DFT results

Q: What does r2SCAN on HSE06 geometries give for F at the O position next to Zr at the Al position in sapphire (aluminum(III) oxide) (charge +1, spin 1/2, about C1 symmetry, nucleus: Zr with 5 O at 1.99 to 2.16 Å and 1 F at 2.12 Å, part of the defect and with the most spin) (remark: hardly checked against measurements for such a metal; the orbital term is left out, and may be large; the isotropic part lacks core polarization; in a test radical the isotropic part was over 25% off the all-electron value)?
A: The axial hyperfine parameter b of ⁹¹Zr (defined by A∥ = a + 2b) is 23.3 MHz.

Q: What does rev-vdW-DF2 give for Al(CH3)3 adsorbed on Al/Co-terminated CoAl(110) precovered with 6.6 Cl per nm² (0.91 nm² cell)?
A: The adsorbate net charge from Bader charge analysis is 0.02 e, the adsorption-induced work function shift Δφ is 0.29 eV and the harmonic ν_max of the adsorbate is 3000 cm-1.